Crystal, Case, Theory, Remark, Vertical CTL from q = -1 to q = -2 with respect to the In0.5Ga0.5As VBM [eV], Energy gained by relaxing the defect in charge state -2 from the geometry of charge state -1 [eV], Vertical CTL from q = -2 to q = -1 with respect to the In0.5Ga0.5As VBM [eV], Energy gained by relaxing the defect in charge state -1 from the geometry of charge state -2 [eV], Mass-weighted displacement ΔQ between charge states -1 and -2 [amu^½ Å]
Ga on As's site near the interface of Al2O3 on cation-terminated In0.5Ga0.5As(001), "5.0 Å into the In0.5Ga0.5As from interface 1, the upper cation-terminated (001) face of In0.5Ga0.5As against Al2O3, at a site bonded to 2 Ga + 2 In", HSE06, one site in one model; one charge is only metastable; this method missed its lab check, 1.02, 0.26, 0.51, 0.25, 4.3